Calculated properties

| Crystal | Space group | Case | Theory | Remark | Energy of formation [eV/atom] |
|---|---|---|---|---|---|
| HfV2N | P4/nmm | - | r2SCAN-L | - | -0.96 |
| Ir3Mg4 | R-3m | - | PET-OMat-S (machine-learned potential) | doubtful: it relaxed to a cell whose proportions differ from the given one's by over 8% | -0.17 |
| Ta3WCo8 | R3m, rhombohedral | spins ferromagnetic | optB86b-vdW | doubtful: it includes the strain energy of another functional's geometry | -0.19 |
| Zr2TiS2Se4 | P-3m1, trigonal | - | optPBE-vdW | - | -1.38 |
| MgLa2FeO6 | R-3, rhombohedral | - | r²SCAN | - | -3.02 |
| Ir4In3Sn3 | P2/m, monoclinic | - | DFT-LDA | doubtful: it includes the strain energy of another functional's geometry | -0.21 |
| TaHf7N4 | P3m1 | - | r²SCAN | - | -1.32 |
| Pb4Ge7C5 | Pm | - | SOGGA | doubtful: it includes the strain energy of another functional's geometry | 0.62 |
| RbHfBr3 | P6_3/mmc, hexagonal | - | DFT-LDA | - | -1.65 |
| PdZnIn4 | P4/mmm | - | PET-OMat-S (machine-learned potential) | - | -0.21 |
| Al3Mo13 | Amm2 | - | HSE | - | -0.04 |
| NiAuCu3In | P-6m2, hexagonal | - | PET-OMat-S (machine-learned potential) | - | 0.03 |